Simulation summary

compound	symmetry	method	E_form [eV per atom]
Zr2CuSe4	Fd-3m	PBEsol	-1.12